Calculated properties

We ran PET-MAD-S 1.6 (machine-learned potential) on CdPb₄Te₂Se₃ (space group Cm) and found that its formation energy from the elements is -0.59 eV per atom.
We ran HSE06 hybrid DFT on Ti2ZrRh (space group P4/mmm) and found that its formation energy from the elements is -0.46 eV per atom.
When AuBa₂As (space group R3m) is calculated with DFT (PBEsol), the formation energy from the elements is -0.83 eV per atom.
When GaAgSr₂ (space group Amm2) is calculated with DFT (PBEsol), the formation energy from the elements is -0.31 eV per atom.
We ran BEEF-vdW on Ag₂CuCoCa₄N₂ (space group I4/mmm) and found that its formation energy from the elements is -0.43 eV per atom.
When BeCsCl₃ (space group Cmc2₁) is calculated with r2SCAN meta-GGA, the formation energy from the elements is -1.98 eV per atom.
We ran PET-OMat-S (machine-learned potential) on AuZr₂ (space group I4/mcm) and found that its formation energy from the elements is -0.36 eV per atom.
When Ag₃CuRb₂Fr₂Te₄ (space group Cm) is calculated with HSE06 hybrid DFT, the formation energy from the elements is -0.74 eV per atom.
When Li2Ga2Se3Te (space group C2) is calculated with DFT (PBEsol), the formation energy from the elements is -0.80 eV per atom.
When Zn₂RuSc₂ (space group I4/mmm) is calculated with DFT (PBEsol), the formation energy from the elements is -0.42 eV per atom.
When BeCs₄P₂ (space group R3̄m) is calculated with r2SCAN+D3(BJ)-ATM, the formation energy from the elements is -0.52 eV per atom.
We ran rev-vdW-DF2 on Al₂Mg₆N (space group Fm3̄m) and found that its formation energy from the elements is -0.21 eV per atom.